{"formula": "orthorhombic Zr3Ir2Cu intermetallic", "sg": "Cmmm", "xc": "DFT-r2SCAN", "absorption of a small sphere in water (400 to 700 nm) [μm²/μm³]": 19, "absorption of a small sphere in water (700 to 1350 nm) [μm²/μm³]": 4.8}